formula, symmetry, method, DOS at the Fermi level [per eV per atom]
HfNiPd, I4mm, r2SCAN meta-GGA, 0.68
hexagonal CaPd2Sn, P63/mmc, r2SCAN meta-GGA, 0.52